Simulation summary

[rev-vdW-DF2] low-cristobalite SiO2(101) (single-silanol coverage: 4.9 nm⁻²), band of the rock of CH3 bonded to Mo (the higher in wavenumber of 2 such; one mode per cell) at the reacting site after the step O-MoCl4* + AlMe3 → O-MoMeCl3* + AlMe2Cl (earlier: MoCl5 binds at O-H and loses Cl as HCl), in-plane cell area of 1.6 nm² (remark: not checked against measurements; the product may have lower forms): out-of-plane IR intensity per cell = 0.1 km/mol